Simulation summary

crystal, space group, case, method, remark, local spin population from Voronoi analysis [electrons]
Si, -, "substitutional Zn impurity, charge 0, spin 1, about C3v symmetry, nucleus: Si with 4 Si at 2.35 to 2.36 Å, 6.01 Å from the atom with the most spin, mean of 3 alike", DD-PBE0 on HSE06 geometries, the ground state is unsure; sensitive to the k-mesh, 0.021
4H-SiC, P63mc, "Si vacancy defect complexed with an interstitial O atom, 4H polytype, charge -1, spin 1/2, on the hexagonal site of Si, about Cs symmetry, nucleus: Si with 4 C at 1.82 to 1.89 Å, 1.82 Å from the atom with the most spin, mean of 2 alike", r2SCAN on HSE06 geometries, -, 0.009